Crystal  Symmetry  Functional  Remark  Result
Al8CoFe2  C2/m  r2SCAN meta-GGA  -  44 component of the elastic stiffness tensor in Voigt notation 80.5 GPa; 55 component of the elastic stiffness tensor in Voigt notation 60.9 GPa; 66 component of the elastic stiffness tensor in Voigt notation 56.8 GPa; 15 component of the elastic stiffness tensor in Voigt notation -6.0 GPa; 25 component of the elastic stiffness tensor in Voigt notation -20.5 GPa; 35 component of the elastic stiffness tensor in Voigt notation 13.8 GPa
Bi2TbO4Cl  P4/mmm  r2SCAN meta-GGA  -  11 component of the elastic stiffness tensor in Voigt notation 181 GPa; 12 component of the elastic stiffness tensor in Voigt notation 95.8 GPa; 13 component of the elastic stiffness tensor in Voigt notation 31.7 GPa; 33 component of the elastic stiffness tensor in Voigt notation 90.3 GPa; 44 component of the elastic stiffness tensor in Voigt notation 22.5 GPa; 66 component of the elastic stiffness tensor in Voigt notation 90.6 GPa
Sc2V3Si4  P21/c  r2SCAN meta-GGA  -  46 component of the elastic stiffness tensor in Voigt notation -2.0 GPa
Ta2Ti2C3  C2/m  r2SCAN meta-GGA  -  46 component of the elastic stiffness tensor in Voigt notation -18.7 GPa
InPd4Fe  C2/m  r2SCAN meta-GGA  -  46 component of the elastic stiffness tensor in Voigt notation -18.3 GPa
GaZnSr  Imm2  r2SCAN meta-GGA  -  44 component of the elastic stiffness tensor in Voigt notation 30.3 GPa; 55 component of the elastic stiffness tensor in Voigt notation 43.9 GPa; 66 component of the elastic stiffness tensor in Voigt notation 27.4 GPa
RuBi2AgO8  Cmmm  r2SCAN meta-GGA  -  11 component of the elastic stiffness tensor in Voigt notation 301 GPa; 12 component of the elastic stiffness tensor in Voigt notation 12.7 GPa; 13 component of the elastic stiffness tensor in Voigt notation 141 GPa; 22 component of the elastic stiffness tensor in Voigt notation 279 GPa; 23 component of the elastic stiffness tensor in Voigt notation 80.0 GPa; 33 component of the elastic stiffness tensor in Voigt notation 309 GPa
Au2MgSc  P4/mmm  r2SCAN meta-GGA  -  11 component of the elastic stiffness tensor in Voigt notation 125 GPa; 12 component of the elastic stiffness tensor in Voigt notation 77.8 GPa; 13 component of the elastic stiffness tensor in Voigt notation 83.6 GPa; 33 component of the elastic stiffness tensor in Voigt notation 127 GPa; 44 component of the elastic stiffness tensor in Voigt notation 49.3 GPa; 66 component of the elastic stiffness tensor in Voigt notation 58.4 GPa
CeCuSe2  P21/c  r2SCAN meta-GGA  -  11 component of the elastic stiffness tensor in Voigt notation 83.8 GPa; 12 component of the elastic stiffness tensor in Voigt notation 45.6 GPa; 13 component of the elastic stiffness tensor in Voigt notation 41.5 GPa; 22 component of the elastic stiffness tensor in Voigt notation 131 GPa; 23 component of the elastic stiffness tensor in Voigt notation 43.1 GPa; 33 component of the elastic stiffness tensor in Voigt notation 109 GPa
Mg5GaSn6  Cmmm  r2SCAN meta-GGA  -  11 component of the elastic stiffness tensor in Voigt notation 60.3 GPa; 12 component of the elastic stiffness tensor in Voigt notation 54.7 GPa; 13 component of the elastic stiffness tensor in Voigt notation 38.4 GPa; 22 component of the elastic stiffness tensor in Voigt notation 60.7 GPa; 23 component of the elastic stiffness tensor in Voigt notation 37.5 GPa; 33 component of the elastic stiffness tensor in Voigt notation 72.8 GPa
Ga3Co7  C2/m  r2SCAN meta-GGA  -  11 component of the elastic stiffness tensor in Voigt notation 358 GPa; 12 component of the elastic stiffness tensor in Voigt notation 83.8 GPa; 13 component of the elastic stiffness tensor in Voigt notation 115 GPa; 22 component of the elastic stiffness tensor in Voigt notation 333 GPa; 23 component of the elastic stiffness tensor in Voigt notation 133 GPa; 33 component of the elastic stiffness tensor in Voigt notation 300 GPa
SnSiP2O8  C2/m  r2SCAN meta-GGA  -  46 component of the elastic stiffness tensor in Voigt notation -16.6 GPa
ScY2  C2/m  r2SCAN meta-GGA  -  46 component of the elastic stiffness tensor in Voigt notation -0.4 GPa
In5FeSc  P4/mmm  r2SCAN meta-GGA  -  11 component of the elastic stiffness tensor in Voigt notation 120 GPa; 12 component of the elastic stiffness tensor in Voigt notation 29.9 GPa; 13 component of the elastic stiffness tensor in Voigt notation 50.7 GPa; 33 component of the elastic stiffness tensor in Voigt notation 114 GPa; 44 component of the elastic stiffness tensor in Voigt notation 32.1 GPa; 66 component of the elastic stiffness tensor in Voigt notation 32.3 GPa
Zn2Ca3Si2  C2/m  r2SCAN meta-GGA  -  11 component of the elastic stiffness tensor in Voigt notation 85.5 GPa; 12 component of the elastic stiffness tensor in Voigt notation 27.3 GPa; 13 component of the elastic stiffness tensor in Voigt notation 35.3 GPa; 22 component of the elastic stiffness tensor in Voigt notation 105 GPa; 23 component of the elastic stiffness tensor in Voigt notation 31.4 GPa; 33 component of the elastic stiffness tensor in Voigt notation 81.2 GPa
La2TiIr4Ge3  P-4m2  r2SCAN meta-GGA  -  11 component of the elastic stiffness tensor in Voigt notation 228 GPa; 12 component of the elastic stiffness tensor in Voigt notation 126 GPa; 13 component of the elastic stiffness tensor in Voigt notation 125 GPa; 33 component of the elastic stiffness tensor in Voigt notation 225 GPa; 44 component of the elastic stiffness tensor in Voigt notation 55.3 GPa; 66 component of the elastic stiffness tensor in Voigt notation 67.1 GPa
FeGe2  C2/m  r2SCAN meta-GGA  -  44 component of the elastic stiffness tensor in Voigt notation 112 GPa; 55 component of the elastic stiffness tensor in Voigt notation 75.5 GPa; 66 component of the elastic stiffness tensor in Voigt notation 80.6 GPa; 15 component of the elastic stiffness tensor in Voigt notation 9.7 GPa; 25 component of the elastic stiffness tensor in Voigt notation 19.5 GPa; 35 component of the elastic stiffness tensor in Voigt notation 0.1 GPa
Ru2Ca2BP2  C2/m  r2SCAN meta-GGA  -  11 component of the elastic stiffness tensor in Voigt notation 185 GPa; 12 component of the elastic stiffness tensor in Voigt notation 65.6 GPa; 13 component of the elastic stiffness tensor in Voigt notation 40.1 GPa; 22 component of the elastic stiffness tensor in Voigt notation 198 GPa; 23 component of the elastic stiffness tensor in Voigt notation 61.2 GPa; 33 component of the elastic stiffness tensor in Voigt notation 136 GPa
GaInPd  Pnma  r2SCAN meta-GGA  -  11 component of the elastic stiffness tensor in Voigt notation 128 GPa; 12 component of the elastic stiffness tensor in Voigt notation 108 GPa; 13 component of the elastic stiffness tensor in Voigt notation 68.0 GPa; 22 component of the elastic stiffness tensor in Voigt notation 134 GPa; 23 component of the elastic stiffness tensor in Voigt notation 82.0 GPa; 33 component of the elastic stiffness tensor in Voigt notation 161 GPa
AgAs2O6  C2/m  r2SCAN meta-GGA  elastically unstable  44 component of the elastic stiffness tensor in Voigt notation -3.1 GPa; 55 component of the elastic stiffness tensor in Voigt notation 64.0 GPa; 66 component of the elastic stiffness tensor in Voigt notation 70.7 GPa; 15 component of the elastic stiffness tensor in Voigt notation 36.1 GPa; 25 component of the elastic stiffness tensor in Voigt notation -7.4 GPa; 35 component of the elastic stiffness tensor in Voigt notation 26.5 GPa
Bi2AlIn  I-42d  r²SCAN+rVV10  -  11 component of the elastic stiffness tensor in Voigt notation 60.2 GPa; 12 component of the elastic stiffness tensor in Voigt notation 32.6 GPa; 13 component of the elastic stiffness tensor in Voigt notation 32.8 GPa; 33 component of the elastic stiffness tensor in Voigt notation 60.2 GPa; 44 component of the elastic stiffness tensor in Voigt notation 27.7 GPa; 66 component of the elastic stiffness tensor in Voigt notation 27.6 GPa
SrLaN2  C2/m  r2SCAN meta-GGA  -  46 component of the elastic stiffness tensor in Voigt notation 9.5 GPa
Sc6GeP2S3  C2/m  r2SCAN meta-GGA  -  46 component of the elastic stiffness tensor in Voigt notation -9.0 GPa
MnAg2Sb2S6  C2/m  r2SCAN meta-GGA  -  46 component of the elastic stiffness tensor in Voigt notation 2.5 GPa
HoNa3Cl6  P2_1/c  r²SCAN+rVV10  -  46 component of the elastic stiffness tensor in Voigt notation -0.1 GPa
MgAgAs-type SnNiHf  -  r2SCAN meta-GGA  -  11 component of the elastic stiffness tensor in Voigt notation 265 GPa; 12 component of the elastic stiffness tensor in Voigt notation 75.1 GPa; 44 component of the elastic stiffness tensor in Voigt notation 81.2 GPa
CH2N6O2  P-1  r²SCAN+rVV10  -  45 component of the elastic stiffness tensor in Voigt notation -1.3 GPa; 46 component of the elastic stiffness tensor in Voigt notation 1.2 GPa; 56 component of the elastic stiffness tensor in Voigt notation -0.7 GPa
Al8Mo2W  C2/m  r2SCAN meta-GGA  -  44 component of the elastic stiffness tensor in Voigt notation 135 GPa; 55 component of the elastic stiffness tensor in Voigt notation 122 GPa; 66 component of the elastic stiffness tensor in Voigt notation 139 GPa; 15 component of the elastic stiffness tensor in Voigt notation 7.7 GPa; 25 component of the elastic stiffness tensor in Voigt notation -18.4 GPa; 35 component of the elastic stiffness tensor in Voigt notation -9.9 GPa
C12H8CdN8S2  P-1  r²SCAN+rVV10  -  11 component of the elastic stiffness tensor in Voigt notation 32.9 GPa; 12 component of the elastic stiffness tensor in Voigt notation 18.6 GPa; 13 component of the elastic stiffness tensor in Voigt notation 12.2 GPa; 22 component of the elastic stiffness tensor in Voigt notation 29.1 GPa; 23 component of the elastic stiffness tensor in Voigt notation 16.6 GPa; 33 component of the elastic stiffness tensor in Voigt notation 29.4 GPa
Cr3CoY4O12  P-1  r²SCAN+U  -  45 component of the elastic stiffness tensor in Voigt notation -0.9 GPa; 46 component of the elastic stiffness tensor in Voigt notation -2.1 GPa; 56 component of the elastic stiffness tensor in Voigt notation 1.1 GPa
Co7Hf4Ge6  Im-3m  r2SCAN meta-GGA  -  11 component of the elastic stiffness tensor in Voigt notation 304 GPa; 12 component of the elastic stiffness tensor in Voigt notation 110 GPa; 44 component of the elastic stiffness tensor in Voigt notation 121 GPa
Mg3PdAu  Cmcm  r2SCAN meta-GGA  -  11 component of the elastic stiffness tensor in Voigt notation 159 GPa; 12 component of the elastic stiffness tensor in Voigt notation 63.2 GPa; 13 component of the elastic stiffness tensor in Voigt notation 30.2 GPa; 22 component of the elastic stiffness tensor in Voigt notation 77.0 GPa; 23 component of the elastic stiffness tensor in Voigt notation 63.0 GPa; 33 component of the elastic stiffness tensor in Voigt notation 160 GPa